DFT results

Ge, H–F defect pair (H_{i}–F_{i}), exp. lattice, q = 0, C3v | RPBE (remark: the structure may be metastable in r2SCAN) | bond length H-Ge (the shortest at the defect, 64-site cell, one k-point) 1.568 Å | bond length F-Ge (at the defect, 64-site cell, one k-point) 1.946 Å
zincblende SiGe, H–Ga defect pair (H_{i}–Ga_{Si}), ordered phase of the alloy, net charge 0, Cs point symmetry | RPBE at r²SCAN's lattice | bond length H-Ge (at the defect, 64-site cell, one k-point) 1.598 Å